formula  system  functional  remark  adiabatic ionization energy [eV]
gaseous GaI  name: gallium monoiodide  PBE0-D3(BJ)//ωB97X-D3(BJ)  not checked against measurements; the ion may have a lower form  9.03
gaseous Fe(CO)3(OH2)  name: aquatricarbonyliron  PBE0-D3(BJ)//ωB97X-D3(BJ)  not checked against measurements; a ground state's spin is unsure  6.51
gaseous TiClBr  name: bromochlorotitanium  B2GP-PLYP-D3(BJ)//ωB97X-D3(BJ)  not checked against measurements  8.03
gaseous S(OEt)  name: ethoxosulfur  ωB97M-V//ωB97X-D3(BJ)  not checked against measurements  8.66